Calculations on the (010) surface of InGaS3 [Cm] (5.8 Å film) with DFT (PBE) yield an electron affinity (EA) of 4.34 eV.